Calculations on a random solid solution of ScCoxPt1−xSi (x = 0.5) in Pnma with r²SCAN yield a mean abs. μ_spin in Co spheres of 0.89 μB.

With r2SCAN+rVV10, we obtain for a random solid solution of CdxV1−xS (x = 0.625) in P6_3mc a mean abs. μ_spin in V spheres of 2.28 μB.

Calculations on a random solid solution of W1−xFex (x = 0.25) in Im-3m with r²SCAN yield a mean abs. μ_spin in Fe spheres of 2.67 μB.

Calculations on a random solid solution of Ba(RuxCr1−x)2As2 (x = 0.25) in I4/mmm with r²SCAN yield a mean abs. μ_spin in Cr spheres of 3.13 μB and a mean abs. μ_spin in Ru spheres of 0.31 μB.

Calculations on a random solid solution of Sr3V0.5Ti1.5O7 in I4/mmm with r2SCAN+U yield a mean abs. μ_spin in V spheres of 0.75 μB.

Calculations on a random solid solution of (NbxMo1−x)2O5 (x = 0.625) in C2/c with r²SCAN yield a mean abs. μ_spin in Mo spheres of 0.45 μB.

Calculations on a random solid solution of GdxCa1−xTiO3 (x = 0.625) in Pnma with r2SCAN+U yield a mean abs. μ_spin in Gd spheres of 6.84 μB and a mean abs. μ_spin in Ti spheres of 0.43 μB.

With r2SCAN+rVV10, we obtain for a random solid solution of HfxW1−xSe2 (x = 0.619) in P-3m1 a mean abs. μ_spin in W spheres of 0.36 μB.

With r2SCAN+U, we obtain for a random solid solution of NixCu1−xO (x = 0.938) in Fm-3m a mean abs. μ_spin in Ni spheres of 1.65 μB and a mean abs. μ_spin in Cu spheres of 0.63 μB.